a-InGaZnO4 (low density, 5.24 g/cc), O atom (neighbours Zn at 1.90 Å (which has 4 O), In at 2.08 Å (4 O), Zn at 2.16 Å (4 O), In at 2.23 Å (5 O); 3.98 Å from the defect) at an O vacancy (charge +2; the missing O was bonded to 3 In and 1 Zn; nearest metals In at 2.4 Å, In at 2.6 Å, Zn at 2.8 Å, In at 3.2 Å and Zn at 3.3 Å)
functional: r2SCAN
remark: such values missed their lab check; a learned potential made the glass; includes a lasting rearrangement of the glass
electric quadrupole coupling constant C_Q of the O-17 nucleus: 3.47 MHz
electric field gradient asymmetry parameter: 0.57